First-principles data

compound & symmetry & system & theory & remark & result \\
\hline
A15 V$_{3}$Pd & Pm-3n & Pt-on-vanadium substitution, 1 in 24 & r2SCAN & - & lattice constant a 4.785 Å; mean distance from the doped site to its 14 nearest neighbours 2.796 Å; change in volume per atom 0.246 % \\
Co8 Cu1 Ni1 Ti2 & P-4m2 & - & PBEsol & - & volume 11.4 Å³/atom \\
Al2 Ce1 Ge2 & P-3m1 & - & HSEsol & - & theoretical band gap 0.00 eV \\
In1 Np2 Pt2 (1 0 0) & P4/mbm & 11.4 Å film & LDA & - & work function 3.50 eV \\
B1 Nb1 Se1 & R-3m & - & r2SCAN+D3(BJ) & - & lattice constant a 3.239 Å; lattice constant c 29.62 Å \\
Pt2Co5Rh3Ni6 & C2 & - & r2SCAN & - & mean distance from Co to its 12 nearest neighbours 2.580 Å; mean distance from Rh to its 12 nearest neighbours 2.575 Å \\
S3 Ti1 & P2$_{1}$/m & Mn-on-S substitution (site 1 of 3), 1 in 24 & HSE06 & doubtful: it includes the strain energy of another functional's geometry & substitution energy 0.20 eV \\
NiSi2 & Fm-3m & - & r2SCAN+rVV10 & - & density of states within about 0.4 eV of the Fermi level 0.282 states/eV per atom \\